Task: estimate the DFT-HSE06 result for the (100) tetragonal ScGeTaO6 surface (P42nm, No. 102) (9.3 Å slab).
Answer: electron affinity 4.5 eV

Task: estimate the N12-SX result for the (11-20) hexagonal FrScSe2 surface (P63/mmc, No. 194) (4.0 Å slab).
Answer: electron affinity 1.7 eV

Q: What does DFT-r2SCAN give for the (110) half-Heusler ScNiSb surface (8.5 Å slab)?
A: The electron affinity is 3.7 eV.

Task: estimate the DFT-HSE06 result for the (11-20) surface of Na2TiTeO6 (R-3) (5.4 Å film).
Answer: electron affinity 2.9 eV

Q: What does DFT (LDA) give for a thin (110)-oriented layer of RbScO2 (thickness: approx. 10 Å, indexing: ordered cell, substitution: Na for outermost Rb)?
A: The electron affinity is 2.3 eV.

Task: estimate the HISS result for a nanosheet of ordered Sb2S0.5Te2.5 (remark: doubtful).
Answer: electron affinity 4.1 eV

Task: estimate the DFT-r2SCAN result for the (001) surface of BaNiSi (Cmce) (3.8 Å film).
Answer: electron affinity 3.8 eV

Q: What does DFT-PBEsol give for the (100) tetragonal AgCd2GaSe4 surface (I-42m, No. 121) (6.0 Å slab)?
A: The electron affinity is 4.5 eV.